compound  space group  system  theory  remark  calculated band gap [eV]  observed
BaSnScNbO₆  R3m  -  DFT-HSE06  -  3.06  -
Ge₃SeTe₂  P3m1  -  DFT-HSE06  -  0.75  -
W3CrB4  Imm2  -1.5% uniaxial strain along [100]  DFT-r2SCAN  -  0.00  -
Mg2AsN3  Cmc21  +2.25% shear strain between [100] and [001]  DFT-PBEsol  -  2.57  -
PtRhNiAl₃  P4mm  -  DFT (LDA)  -  0.00  -
Cu4ZnCdSn2S8  C2  +2% biaxial strain in the (001) plane, other dimensions held  DFT-HSE06  -  1.29  -
Y₃GeC  Pm-3m  -  WC  -  0.00  -
ordered Sr₀.₅Ca₀.₅Te₂  P4/nbm  +0.8% uniaxial strain along [110]  HSEsol  -  0.72  -
BaYFeNiO5  P4mm  -  DFT-HSE06  doubtful  0.30  -
CFN  Pmmn  -  HISS  -  7.88  -
Ga₇N₂P₅  I-4m2  -  DFT-HSE06  -  1.24  -
Sn₁₃C  I-4m2  at 1 GPa  DFT-PBEsol  -  0.00  -
Mg6Rh2Pt  P-3m1  -  DFT (LDA)  -  0.00  -
Sn (elemental tin)  Pm-3n  -  DFT-r2SCAN  -  0.00  Sn (α (gray tin), Fd-3m): band gap = 0.0 eV (zero-gap)
CdZrSi2O7  C2  -3% uniaxial strain along [100]  evGW@r²SCAN  -  6.85  -
Ca₂BiInS₅  Cmc2₁  at 6 GPa  HSE12  -  2.64  -
Al2Hf2O7  C2/m  -  r²SCAN50  -  8.60  -
Ag₂ZnO₄  Fd-3m  -  AM05+U+SOC  doubtful: a missing or small moment may come from starting with too little spin, or none  0.00  -
Mo3GaC2  P63/mmc  on the lattice of Cr3GaC2  DFT-PBEsol  -  0.00  -
In₂Ga₃Al₂P₇  R3m  -1.5% uniaxial strain along [1-100]  DFT-HSE06  -  1.67  -
tetragonal potassium metaniobate  -  -  GW (G0W0 from r²SCAN)  -  2.94  -
LaTa₂Si₂C  P4/mmm  -  vdW-DF2  -  0.00  -
C₉H₁₄Cl₆N₂O₄  P2₁  -  Hartree-Fock  -  13.64  -
Sr5Bi2OTe  P4/mmm  at 3 GPa  DFT-HSE06  -  1.28  -
NaSnCl₃ (sodium trichlorostannate)  Cm  -  DFT-HSE06  -  3.87  -
K₄Cd₄As₂BiSb  I4mm  -1.2% biaxial strain in the (110) plane  HSEsol  -  0.49  -
Cr₃Ge  Fm-3m  +0.5% biaxial strain in the (111) plane  DFT (LDA)  -  0.00  unstrained Cr3Ge (A15, Pm-3n): band gap = 0 eV (a metal, no gap)
TeSe  P1  -0.5% uniaxial strain along [100]  MN15-L  -  1.05  unstrained Se0.5Te0.5 (alloy, P3121): optical gap = 0.75 eV (approximate, nominal composition, optical absorption)
C₁₆H₂₂N₂O₄S  P1  -  HISS  -  2.91  -
MgLi8  I4/mmm  -  DFT-HSE06  -  0.00  -
TlSeS  P2₁/c  -  rev-vdW-DF2  doubtful: the cell's symmetry or starting geometry may have kept it from a lower structure  0.45  -
C₈H₁₀N₂  P2₁/c  at 4 GPa  non-SCC DFTB+LJ (tight binding)  -  7.92  -